First-principles data

Compound & System & Method & Remark & Ionization energy without geometry relaxation [eV] & Adiabatic ionisation energy [eV] & EA_v [eV] & Adiabatic electron affinity (AEA) with the anion as a loose complex of fragments [eV] & Vertical detachment energy (VDE) of the anion as a loosely bound fragment complex [eV] \\
\hline
gaseous SnCl2(NCMe) & name: (acetonitrile)dichlorotin & B2GP-PLYP-D3(BJ)//ωB97X-D3(BJ) & not checked against measurements & 9.57 & 8.53 & 0.37 & 1.46 & 2.16 \\